According to PET-OMAD-S (machine-learned potential), LuSbO4 (P2/c, No. 13) has a bulk modulus of 108 GPa.